At the hybrid DFT (HSE06) level, the (100) surface plane of MoV8 (space group I4/mmm) (t_film = 8.9 Å) shows a density of states within about 0.2 eV of the Fermi energy of 0.722 states/eV per atom.

According to hybrid DFT (HSE06), the (101) surface plane of CoRhTa4 (space group P4/mcc) (t_film = 5.8 Å) has a density of states within about 0.2 eV of the Fermi energy of 0.648 states/eV per atom.

At the DFT (r2SCAN) level, the (110) surface of V5WRu4 (space group P4/mmm) (8.5 Å film) shows a density of states within about 0.2 eV of the Fermi energy of 0.930 states/eV per atom.

At the WC level, the (001) surface plane of Pd4W (space group I4/m) (t_film = 5.7 Å) shows a density of states within about 0.2 eV of the Fermi energy of 0.929 states/eV per atom.

At the DFT-PBEsol level, the (11-20) surface of RuCo2Ni (space group P-6m2) (5.1 Å film) shows a density of states within about 0.2 eV of the Fermi energy of 1.548 states/eV per atom, a spin polarisation in the vicinity of the Fermi level of -43.93 % and a largest single-site spin moment (m_max) of 1.816 Bohr magnetons.

At the DFT (r2SCAN) level, the (11-20) surface of W2MoCrN4 (space group P-6m2) (4.2 Å film) shows a density of states within about 0.2 eV of the Fermi energy of 0.359 states/eV per atom.

According to DFT (r2SCAN), the (100) surface of CaRhSi (space group P4/nmm) (4.1 Å film) has a density of states within about 0.2 eV of the Fermi energy of 0.882 states/eV per atom.

According to MVS, the (110) surface plane of Al2RhRu (space group Fm-3m) (t_film = 10.5 Å) (remark: doubtful) has a density of states within about 0.2 eV of the Fermi energy of 0.402 states/eV per atom.